When Au replacing Mg in hexagonal magnesium carbodiimide (MgCN2) [P63/mmc] (sublattice concentration 1/18) is calculated with optB86b-vdW (remark: doubtful: it includes the strain energy of another functional's geometry), the substitution energy is 6.22 eV.

When a tetragonal MgPtIn(100) slab [I4mm] (8.7 Å thick) is calculated with rev-vdW-DF2, the work function is 4.07 eV.

When Ga replacing Si in monoclinic ZrFe10Si2 [C2/m] (sublattice concentration 1/4) is calculated with PBEsol, the lattice constant a is 9.370 Å, the lattice constant b is 8.118 Å, the lattice constant c is 4.639 Å, the mean distance from the doped site to its 10 nearest neighbours is 2.484 Å and the change in volume per atom is 1.333 %.

When Cr2GaC [R-3m] is calculated with HSE12, the calculated band gap is 0.00 eV. Measurements on Cr2GaC (Cr2AlC type, P63/mmc) find a band gap of 0 eV (a metal, no gap).

When triclinic Mg4Pb4Te3SSe4 [P1] is calculated with r2SCANh (remark: doubtful: it includes the strain energy of another functional's geometry), the energy of mixing from MgPbSSe and MgPbTeSe in the C2/m structure is 7.358 meV/atom.

We ran r2SCAN on RbCaCl3 [P4/mbm] and found that its volume is 30.2 Å³/atom.

We ran rMS-RPBEl on a neutral Yb monovacancy in delafossite YbAgO2 (supercell size: 28 atoms) and found that its density of states within about 0.4 eV of the Fermi level is 0.599 states/eV per atom.

We ran HISS on a trigonal Co3Si2(10-10) slab [P-3m1] (9.7 Å thick) and found that its density of states within about 0.2 eV of the Fermi level is 0.218 states/eV per atom.

We ran EV93 on TiP2S6 [R3] and found that its electron effective mass is 2.30 m_e.

When Sn substituting for Ta in Ta2O5 [Cmmm] (25% Sn) is calculated with LDA (remark: doubtful), the net spin moment of the cell is 0.337 μB and the largest spin moment on one atom is 0.035 μB.

We ran r2SCAN on a cubic MgZrIrAl(110) slab [F-43m] (6.8 Å thick) and found that its surface energy is 1.66 J/m2.

We ran PET-MAD-S 1.6 (machine-learned potential) on Ca replacing La in rhombohedral La2CuAl6Si4 [R-3m] (sublattice concentration 1/8) and found that its substitution energy is 0.60 eV.

When monoclinic Nb4Au [C2/m] is calculated with PET-OMat-S (machine-learned potential), the volume is 18.1 Å³/atom.

We ran PBEsol on a neutral B interstitial defect in orthorhombic YNiGe [Pnma] (24-site supercell, all Δμ = 0 relative to the elemental phases) and found that its formation energy is 1.05 eV.

When trigonal LaAlWO6 [P312] is calculated with HISS+SOC, the calculated band gap is 5.34 eV.

We ran PBEsol on beta-zirconium monosilicide [Cmcm] and found that its density of states within about 0.4 eV of the Fermi level is 0.332 states/eV per atom.

When Sn replacing Sb in NaCl-type neptunium monoantimonide (sublattice concentration 1/16) is calculated with PBEsol, the lattice constant a is 6.118 Å, the mean distance from the doped site to its 6 nearest neighbours is 3.065 Å and the change in volume per atom is -0.027 %.

When Cd substituting for Mg (next to 10 Mg) in CaMg11Pd [C2/m] (9.09% Cd) is calculated with r2SCAN, the lattice constant a is 5.694 Å, the lattice constant b is 14.26 Å, the lattice constant c is 7.655 Å, the mean distance from the doped site to its 10 nearest neighbours is 3.010 Å and the change in volume per atom is -1.898 %.

When cubic FrCrN2 [Fd-3m] is calculated with HSE06, the density of states within about 0.4 eV of the Fermi level is 0.312 states/eV per atom.

We ran HSE06 on an orthorhombic La3Ni2Ge2(100) slab [Immm] (4.3 Å thick) (remark: doubtful: it includes the strain energy of another functional's geometry) and found that its surface energy is 1.08 J/m2.

We ran vdW-DF3-opt2 on the (110) surface of Ti2CrRh [P4/mmm] (4.2 Å film) and found that its work function is 4.28 eV.

We ran r2SCAN on a neutral Mg-on-Zn antisite defect in rhombohedral Mg2CoZn3 [R-3m] (24-site supercell, all Δμ = 0 relative to the elemental phases) and found that its formation energy is 0.74 eV.

We ran r2SCAN+rVV10 on Ta replacing Sb (site 1 of 3) in trigonal SbTe [P-3m1] (sublattice concentration 1/18) and found that its substitution energy is 0.39 eV.

When the (001) surface of HT-TiPtGe [Pnma] (15.0 Å film) is calculated with BEEF-vdW, the density of states within about 0.2 eV of the Fermi level is 0.622 states/eV per atom.